Calculated properties

formula; space group; theory; Voigt–Reuss–Hill shear modulus [GPa]; VRH Young's modulus [GPa]; second-order elastic constant C11 [GPa]; second-order elastic constant C12 [GPa]; second-order elastic constant C13 [GPa]; second-order elastic constant C33 [GPa]
NiAg2; I4/mmm; EAM (force field); 38.75; 104.5; 176.9; 65.07; 101.2; 141.8
MgCdHgS3; P3m1; PET-MAD-S 1.6 (machine-learned potential); 15.58; 42.87; 83.47; 47.63; 41.18; 89.30
CdZnSSe; P3m1; CHGNet 0.3.0+D3(BJ) (machine-learned potential); 14.07; 39.13; 78.16; 44.48; 48.27; 105.5
Hf2Ti2N3; R3m; PET-OMat-S (machine-learned potential); 92.41; 240.5; 362.8; 108.8; 122.1; 385.9